Calculated properties

We ran r2SCAN+D3(BJ) on Va(In)⁰ (site 2 of 4) in In₆P₂As₃Sb (Pmm2, no. 25) (24-atom supercell, elemental reference states) (remark: doubtful) and found that its defect formation energy is 4.20 eV.

We ran PBEsol on the (100) face of GaAl₃BAs₅ (Imm2, no. 44) (3.9 Å thick) and found that its mean distance to the nearest neighbour is 2.290 Å, its distance between the film's outermost nuclei is 4.008 Å and its shortest distance between two atoms is 1.994 Å.

We ran HSE06 on Be(Pd) (next to 2 Pd and 8 Ti) in Ti₃Pd₅ (P4/mmm, no. 123) (dopant: Be, 10%) and found that its density of states within about 0.4 eV of the Fermi level is 0.479 states/eV per atom.

When a free-standing 2D crystal of ordered Sn₀.₈Ge₀.₂S₀.₂Se₁.₈ (Cm, no. 8) (thickness of 2 layers) is calculated with r2SCAN+D3(BJ) (remark: doubtful), the electron affinity is 5.42 eV.

We ran r²SCAN on Y substituting for Hf (site 3 of 3) in Hf5RuZn4 (P4/mmm) (20% Y) and found that its lattice constant a is 3.314 Å, its lattice constant c is 16.63 Å, its mean distance from the doped site to its 14 nearest neighbours is 3.188 Å and its change in volume per atom is 4.554 %.

We ran LDA on the (010) surface of Au3GeSb (P-1) (18.7 Å film) (remark: doubtful: it includes the strain energy of another functional's geometry) and found that its surface energy is 0.73 J/m2.

We ran PBEsol on Ru2Ni2Cu (I4/mmm) and found that its elastic constant C33 is 313.1 GPa, its elastic constant C44 is 169.5 GPa, its Poisson's ratio (Hill average) is 0.274, its longitudinal speed of sound in a polycrystal is 6.297 km/s, its transverse speed of sound in a polycrystal is 3.512 km/s and its elastic Debye temperature is 511.1 K.

When Bi(Cu) in åkermanite-type Sr₂CuSi₂O₇ (on 1 of 4 sublattice sites) is calculated with HSE06, the calculated gap between filled and empty levels is 0.106 eV, the net spin moment of the cell is 2 μB and the largest spin moment on one atom is 0.774 μB.

We ran TASK on the (001) face of Zr₂Ag₄Zn₃ (Fmmm, no. 69) (6.7 Å thick) and found that its work function is 3.97 eV.

We ran PBEsol on a neutral O interstitial in Zn3Se2Te (P3m1) (48-atom cell, from the pure elements) and found that its defect formation energy is -0.40 eV.

We ran rev-vdW-DF2 on Bi(Sr) in Sr₂CuO₃ (Immm, no. 71) (on 1 of 10 sublattice sites) and found that its density of states within about 0.4 eV of the Fermi level is 0.182 states/eV per atom.

We ran PBEsol on the (11-20) face of InZnVF₆ (P312, no. 149) (10.7 Å thick) and found that its mean distance to the nearest neighbour is 1.967 Å, its distance between the film's outermost nuclei is 10.17 Å and its shortest distance between two atoms is 1.803 Å.